Calculated properties

## NaMgVO4 (space group No. 62)
r2SCAN+U results
bulk modulus: 90 GPa